Calculated properties

Task: estimate the mBEEF result for Mn2WSi (Fm-3m).
Answer: electronic DOS in a window of about ±0.2 eV centered on the Fermi energy 0.351 states/eV per atom and average Fermi velocity 2.127 10⁵ m/s

Q: What does GW (G0W0@r2SCAN) give for LaScGe2O7 (C2)?
A: The theoretical energy band gap is 6.34 eV.